## wz-GaN:Li,Zr with 2.08% Li and 4.17% Zr as percentages of all cation sites, stress-free, single Ga45Zr2LiN48 special quasirandom structure, lowest-barrier path found without constraints for polarization reversal in 48 formula units
r²SCAN results
remark: not checked against measurements
switching barrier: 104.2 meV per formula unit

## polar o-HfO2 with 6.25% of the cations replaced by Ce, -3% biaxially strained (111) film, disorder represented by a single Hf30Ce2O64 SQS, concerted polarization flip along the tetragonal pathway
r2SCAN+rVV10 results
remark: not checked against measurements
switching barrier: 48.0 meV per formula unit
energy of the reversed state relative to the start, with the dopants left in place: 11.7 meV per formula unit
spontaneous polarization (half the charge switched along c): 57.3 μC/cm²
spontaneous polarization (normal to the film): 34.6 μC/cm²

## polar orthorhombic (Pca21) HfO2 with Mg on 3.12% of the cation sites and compensating vacancies on 1.56% of the O sites, +2% biaxially strained (111) film, disorder represented by a single Hf31MgO63 SQS, concerted polarization flip along the tetragonal pathway
HSE06 on r2SCAN+rVV10 geometries results
remark: not checked against measurements; the tetragonal structure is distorted
switching barrier: 49.6 meV per formula unit

## wurtzite Al0.75Sc0.25N with 2.08% Mg on the cation sublattice and 2.08% O on the anion sublattice, zero stress, single Al35Sc12MgN47O SQS, homogeneous polarization switching via the nonpolar h-BN-like phase
r2SCAN+rVV10 results
remark: not checked against measurements
switching barrier: 120.1 meV per formula unit
energy of the reversed state relative to the start, with the dopants left in place: 11.3 meV per formula unit

## wurtzite Ga0.75Sc0.25N doped with 4.17% In on the cation sites, zero stress, single Ga34Sc12In2N48 SQS, homogeneous polarization switching via the nonpolar h-BN-like phase
r²SCAN results
remark: not checked against measurements
switching barrier: 276.7 meV per formula unit
energy of the reversed state relative to the start, with the dopants left in place: 3.7 meV per formula unit
spontaneous polarization (half the charge switched along c): 120.2 μC/cm²

## wurtzite Al0.75Sc0.25N doped with 8.33% Ga on the cation sites, (0001) film, 0% biaxial strain, Al32Sc12Ga4N48 SQS cell, homogeneous polarization switching via the h-BN-like structure
r²SCAN results
remark: not checked against measurements
switching barrier: 315.9 meV per formula unit
energy of the reversed state relative to the start, with the dopants left in place: 5.3 meV per formula unit

## polar orthorhombic (Pca21) ZrO2 with Mg on 3.12% of the cation sites and compensating vacancies on 1.56% of the O sites, (001) film, -3% biaxial strain, Zr31MgO63 SQS cell, homogeneous polarization switching with polar and spacer layers interchanged
DFT-LDA results
remark: not checked against measurements
switching barrier: 45.1 meV per formula unit
energy of the reversed state relative to the start, with the dopants left in place: 29.8 meV per formula unit
spontaneous polarization (half the charge switched along c): 59.3 μC/cm²

## wurtzite GaN doped with 41.7% Sc on the cation sites, (0001) film, -2% biaxial strain, Ga28Sc20N48 SQS cell, homogeneous polarization switching via the h-BN-like structure
r²SCAN results
remark: not checked against measurements
switching barrier: 392.1 meV per formula unit
energy of the reversed state relative to the start, with the dopants left in place: -1.3 meV per formula unit

## polar orthorhombic (Pca2_1) HfO2, Y on 6.25% of cation sites, Si on 3.12% of cation sites, compensating O vacancies on 1.56% of O sites, stress-free, single Hf29Y2SiO63 special quasirandom structure, collective polarization reversal through the Pbcm intermediate with oxygen crossing the cation planes
r2SCAN+rVV10 results
remark: not checked against measurements
switching barrier: 150.7 meV per formula unit
energy of the reversed state relative to the start, with the dopants left in place: 10.7 meV per formula unit
spontaneous polarization (half the charge switched along c): 71.1 μC/cm²

## polar o-Hf0.5Zr0.5O2 co-doped with cation-site Ta (6.25%) and anion-site N (3.12%), stress-free, single Hf15Zr15Ta2O62N2 special quasirandom structure, lowest-barrier path found without constraints for polarization reversal in 32 formula units
r2SCAN+rVV10 results
remark: not checked against measurements
switching barrier: 58.1 meV per formula unit

## polar orthorhombic (Pca21) Hf0.5Zr0.5O2 with Ge on 3.12% of the cation sites and uncompensated vacancies on 3.12% of the O sites, stress-free, one quasi-random Zr16Hf15GeO62 cell, uniform polarization reversal through the tetragonal structure
GGA-PBEsol results
remark: not checked against measurements
switching barrier: 43.2 meV per formula unit
energy of the reversed state relative to the start, with the dopants left in place: 25.4 meV per formula unit
spontaneous polarization (half the charge switched along c): 49.2 μC/cm²

## orthorhombic Pca2_1 HfO2:Sc (6.25% of cation sites) with compensating vacancies on 1.56% and additional uncompensated vacancies on 3.12% of the O sites, stress-free, single Hf30Sc2O61 special quasirandom structure, collective polarization reversal through the Pbcm intermediate with oxygen crossing the cation planes
r²SCAN results
remark: not checked against measurements
switching barrier: 178.6 meV per formula unit
energy of the reversed state relative to the start, with the dopants left in place: 16.4 meV per formula unit
spontaneous polarization (half the charge switched along c): 68.6 μC/cm²

## wurtzite AlN with 4.17% Ti on the cation sublattice and 4.17% C on the anion sublattice, zero stress, single Al46Ti2C2N46 SQS, homogeneous polarization switching via the nonpolar h-BN-like phase
r2SCAN+rVV10 results
remark: not checked against measurements
switching barrier: 203.5 meV per formula unit
energy of the reversed state relative to the start, with the dopants left in place: 15.6 meV per formula unit
spontaneous polarization (half the charge switched along c): 133.0 μC/cm²

## polar orthorhombic (Pca21) ZrO2 with Al on 6.25% of the cation sites, compensating vacancies on 1.56% of the O sites and uncompensated vacancies on 1.56% of the O sites, stress-free, one quasi-random Zr30Al2O62 cell, uniform polarization reversal with oxygen crossing the cation planes, through Pbcm
r2SCAN+rVV10 results
remark: not checked against measurements
switching barrier: 128.1 meV per formula unit
energy of the reversed state relative to the start, with the dopants left in place: 36.0 meV per formula unit
spontaneous polarization (half the charge switched along c): 71.9 μC/cm²

## polar orthorhombic (Pca21) Hf0.5Zr0.5O2 with In on 6.25% of the cation sites and Ta on 6.25% of the cation sites, stress-free, one quasi-random Hf14Zr14In2Ta2O64 cell, uniform polarization reversal with the polar and spacer layers swapping roles
r²SCAN results
remark: not checked against measurements; another path to the same state is lower
switching barrier: 55.3 meV per formula unit

## polar orthorhombic (Pca21) HfO2 with Bi on 12.5% of the cation sites and compensating vacancies on 3.12% of the O sites, stress-free, one quasi-random Hf28Bi4O62 cell, uniform polarization reversal through the tetragonal structure
GGA-PBEsol results
remark: not checked against measurements
switching barrier: 62.9 meV per formula unit
energy of the reversed state relative to the start, with the dopants left in place: 30.1 meV per formula unit
spontaneous polarization (half the charge switched along c): 41.1 μC/cm²

## polar orthorhombic (Pca21) HfO2 with Sr on 3.12% of the cation sites and compensating vacancies on 1.56% of the O sites, 0% biaxially strained (001) film, disorder represented by a single Hf31SrO63 SQS, concerted polarization flip along the tetragonal pathway
GGA-PBEsol results
remark: not checked against measurements; the tetragonal structure is distorted
switching barrier: 70.9 meV per formula unit
energy of the reversed state relative to the start, with the dopants left in place: 26.2 meV per formula unit
spontaneous polarization (half the charge switched along c): 49.6 μC/cm²

## polar o-ZrO2 co-doped with cation-site Ga (6.25%) and anion-site F (3.12%), no applied stress, one quasirandom Zr30Ga2O62F2 supercell, single-domain homogeneous reversal by way of the T phase (P4_2/nmc)
HSE06 on r2SCAN+rVV10 geometries results
remark: not checked against measurements
switching barrier: 36.0 meV per formula unit

## wurtzite AlN doped with 33.3% Gd on the cation sites, (0001) film, εxx = εyy = +1%, single SQS cell (Al32Gd16N48), lowest unconstrained switching pathway found, 48 f.u. switched
r²SCAN results
remark: not checked against measurements
switching barrier: 23.6 meV per formula unit

## wurtzite GaN with As on 8.33% of the anion sites, stress-free, Ga48N44As4 cell, uniform polarization reversal through the layered hexagonal structure
DFT-LDA results
remark: not checked against measurements
switching barrier: 528.5 meV per formula unit
energy of the reversed state relative to the start, with the dopants left in place: 0.0 meV per formula unit
spontaneous polarization (half the charge switched along c): 130.1 μC/cm²

## wurtzite-structure AlN with an overall cation-site La fraction of 16.7% and the dopants filling adjacent cation layers along c in turn, σ = 0, Al40La8N48 cell, uniform +P → layered hexagonal → −P switching
r2SCAN+rVV10 results
remark: not checked against measurements
switching barrier: 388.8 meV per formula unit
energy of the reversed state relative to the start, with the dopants left in place: 0.1 meV per formula unit
spontaneous polarization (half the charge switched along c): 121.1 μC/cm²

## polar o-Hf0.5Zr0.5O2 co-doped with cation-site V (12.5%) and anion-site N (6.25%), stress-free, single Hf14Zr14V4O60N4 special quasirandom structure, lowest-barrier path found without constraints for polarization reversal in 32 formula units
HSE06 on r2SCAN+rVV10 geometries results
remark: not checked against measurements
switching barrier: 49.7 meV per formula unit

## wurtzite GaN with Sc on 8.33% of the cation sites, (0001) film at +3% biaxial strain, one quasi-random Ga44Sc4N48 cell, uniform polarization reversal through the layered hexagonal structure
GGA-PBEsol results
remark: not checked against measurements
switching barrier: 348.8 meV per formula unit
energy of the reversed state relative to the start, with the dopants left in place: 0.0 meV per formula unit

## polar o-Hf0.5Zr0.5O2 with 6.25% of the cations replaced by Si, ε = -1% (biaxial), (111) film, Hf15Zr15Si2O64 SQS supercell, uniform P reversal, oxygen moving across the cation planes via a Pbcm structure
r²SCAN results
remark: not checked against measurements
switching barrier: 188.3 meV per formula unit
energy of the reversed state relative to the start, with the dopants left in place: -3.7 meV per formula unit
spontaneous polarization (half the charge switched along c): 82.6 μC/cm²